Computed values

compound, space group, system, functional, remark, result
ZnGaInO4, P2/m, "V_In–H_i center, ordered cation arrangement, at the In site with 6 O nearest neighbours, mean distance 2.19 Å, net magnetization 1 μB in charge state -1 and 0 μB in charge state -2", HISS + one-dimensional multiphonon theory with HSE06 coupling, "from an extrapolated curve; near or past the s-wave limit, so it only shows fast capture; such values missed their lab check badly, and real capture can be far faster", direct multiphonon capture cross-section at 300 K (hole capture at charge -2) 4.5e-14 cm²
m-ZrO2, -, "Ni_Zr center, M_tot = 2 μ_B at q = +2, M_tot = 1 μ_B at q = +1, metastable state at q = +2", HISS + one-dimensional multiphonon theory with HSE06 coupling, "the same atoms are lower as another defect; a lower electronic state was found; the carrier changes its orbital on the way; the host also self-traps holes; from an extrapolated curve; such values missed their lab check badly, and real capture can be far faster", direct multiphonon capture cross-section at 300 K (hole capture at charge +1) 5.6e-17 cm²
diamond cubic Si, Fd-3m, "As_Si–Te_Si center, total magnetic moment 1 μB for q = +2 and 0 μB for q = +1", HSE06 + one-dimensional multiphonon theory, "it has rearranged away from the named sites; the pair isn't bound at some charges; one vibration describes it poorly; such values missed their lab check badly, and real capture can be far faster", direct multiphonon capture cross-section at 300 K (hole capture at charge +1) 4.5e-18 cm²; direct multiphonon capture cross-section at 150 K (hole capture at charge +1) 1e-19 cm²; direct multiphonon capture cross-section at 450 K (hole capture at charge +1) 1.6e-17 cm²; direct multiphonon capture coefficient at 300 K (hole capture at charge +1) 6.9e-11 cm³/s; activation energy of the capture cross-section near 300 K (hole capture at charge +1) 0.10 eV
wurtzite ZnO, -, "Cu_Zn–V_O center, total magnetic moment 1 μB for q = 0 and 0 μB for q = -1", HISS + one-dimensional multiphonon theory with HSE06 coupling, "one charge is never the lowest (negative U); the carrier changes its orbital on the way; from an extrapolated curve; other routes probably dominate; such values missed their lab check badly, and real capture can be far faster", direct multiphonon capture cross-section at 300 K (hole capture at charge -1) 2.5e-19 cm²
tetragonal rutile SnO2, -, "Al_Sn center, total magnetic moment 2 μB for q = +1 and 1 μB for q = 0", DD-r2SCAN + one-dimensional multiphonon theory with HSE06 coupling, "from an extrapolated curve; such values missed their lab check badly, and real capture can be far faster", direct multiphonon capture cross-section at 300 K (hole capture at charge 0) 6.9e-15 cm²
wurtzite AlN, P63mc, "Ti on Al's site next to interstitial H, net spin 0 μB at charge +2 and 1 μB at charge +1, in a metastable form at charge +2", r2SCAN + one-dimensional multiphonon theory with HSE06 coupling, "one charge is never the lowest (negative U); the pair isn't bound at some charges; from an extrapolated curve; other routes probably dominate; depends on where the coupling is taken; such values missed their lab check badly, and real capture can be far faster", direct multiphonon capture cross-section at 300 K (electron capture at charge +2) 1.2e-20 cm²
A-La2O3, -, "Sc_La center, total magnetic moment 1 μB for q = +1 and 0 μB for q = 0", DD-r2SCAN + one-dimensional multiphonon theory with HSE06 coupling, "the host also self-traps holes; from an extrapolated curve; such values missed their lab check badly, and real capture can be far faster", direct multiphonon capture cross-section at 300 K (hole capture at charge 0) 7.4e-15 cm²
low quartz (SiO2), -, "C_O–K_i center, M_tot = 2 μ_B at q = +1, M_tot = 1 μ_B at q = 0, metastable state at q = 0", HSE06 + one-dimensional multiphonon theory, "the carrier changes its orbital on the way; from an extrapolated curve; other routes probably dominate; such values missed their lab check badly, and real capture can be far faster", direct multiphonon capture cross-section at 300 K (electron capture at charge +1) 8.1e-24 cm²; direct multiphonon capture cross-section at 150 K (electron capture at charge +1) 1.8e-24 cm²; direct multiphonon capture cross-section at 450 K (electron capture at charge +1) 6.3e-23 cm²; direct multiphonon capture coefficient at 300 K (electron capture at charge +1) 1.3e-16 cm³/s; activation energy of the capture cross-section near 300 K (electron capture at charge +1) 0.10 eV
β-Si3N4, P63/m, "O on N's site next to a vacancy of N, on the N site with 3 Si neighbours at a mean 1.73 Å and the N site with 3 Si neighbours at a mean 1.74 Å, net spin 0 μB at charge +2 and 1 μB at charge +1, in a metastable form at charge +1", HISS + one-dimensional multiphonon theory with HSE06 coupling, "one charge is never the lowest (negative U); the pair isn't bound at some charges; from an extrapolated curve; other routes probably dominate; such values missed their lab check badly, and real capture can be far faster", direct multiphonon capture cross-section at 300 K (electron capture at charge +2) 3.6e-22 cm²
wurtzite GaN, P63mc, "Be_Ga–Sc_Ga center, total magnetic moment 1 μB for q = 0 and 0 μB for q = -1", r2SCAN + one-dimensional multiphonon theory with HSE06 coupling, "one charge would lose its carrier to a band; from an extrapolated curve; such values missed their lab check badly, and real capture can be far faster", direct multiphonon capture cross-section at 300 K (hole capture at charge -1) 3e-16 cm²
rhombohedral AlLaO3, -, "Cr_Al center, total magnetic moment 2 μB for q = +1 and 3 μB for q = 0", r2SCAN + one-dimensional multiphonon theory with HSE06 coupling, "the carrier changes its orbital on the way; from an extrapolated curve; depends on where the coupling is taken; such values missed their lab check badly, and real capture can be far faster", direct multiphonon capture cross-section at 300 K (hole capture at charge 0) 6.5e-16 cm²
cubic Y2O3, Ia-3, "H_i center, total magnetic moment 0 μB for q = +1 and 1 μB for q = 0", HISS + one-dimensional multiphonon theory with HSE06 coupling, "one charge is never the lowest (negative U); from an extrapolated curve; such values missed their lab check badly, and real capture can be far faster", direct multiphonon capture cross-section at 300 K (electron capture at charge +1) 2.6e-14 cm²
3C-SiC, -, "Be_Si center, total magnetic moment 2 μB for q = 0 and 1 μB for q = -1", HISS + one-dimensional multiphonon theory with HSE06 coupling, "the spin is unsure; the carrier changes its orbital on the way; from an extrapolated curve; near or past the s-wave limit, so it only shows fast capture; such values missed their lab check badly, and real capture can be far faster", direct multiphonon capture cross-section at 300 K (hole capture at charge -1) 3.8e-13 cm²
2H-WSe2, P63/mmc, "Re_W center, total magnetic moment 1 μB for q = 0 and 0 μB for q = -1", DD-r2SCAN + one-dimensional multiphonon theory with HSE06 coupling, "such values missed their lab check badly, and real capture can be far faster", direct multiphonon capture cross-section at 300 K (electron capture at charge 0) 5.4e-15 cm²
zinc-blende Si0.5Ge0.5, -, "P_Si–V_Ge center, alloy with ordered site occupancy, spin-only moment 0 μ_B at charge state -1, 1 μ_B at charge state -2", r2SCAN + one-dimensional multiphonon theory with HSE06 coupling, "the same atoms are lower as another defect; one charge would lose its carrier to a band; such values missed their lab check badly, and real capture can be far faster", direct multiphonon capture cross-section at 300 K (electron capture at charge -1) 2.3e-18 cm²
ZB InP, -, "P_In center, M_tot = 1 μ_B at q = +1, M_tot = 0 μ_B at q = 0, metastable state at q = 0", HSE06 + one-dimensional multiphonon theory, "such values missed their lab check badly, and real capture can be far faster", direct multiphonon capture cross-section at 300 K (electron capture at charge +1) 4.4e-13 cm²; direct multiphonon capture cross-section at 150 K (electron capture at charge +1) 1.1e-12 cm²; direct multiphonon capture cross-section at 450 K (electron capture at charge +1) 2.5e-13 cm²; direct multiphonon capture coefficient at 300 K (electron capture at charge +1) 1.8e-05 cm³/s; activation energy of the capture cross-section near 300 K (electron capture at charge +1) -0.04 eV